DFT results

Be₂NdLiH₈ [P3̄]
functional: DFT (r2SCAN)
remark: 4f levels left out
convex hull distance ΔE_hull: 10 meV atom⁻¹
ρ: 2.60 g/cm^3

Bi₂Rb₃Br₃Cl₆ [P321]
functional: r²SCAN+rVV10
convex hull distance ΔE_hull: 51 meV atom⁻¹
E_coh per atom: 3.00 eV/atom
ρ: 3.87 g/cm^3
formation energy E_f calculated with spin–orbit coupling (SOC): -1.522 eV/atom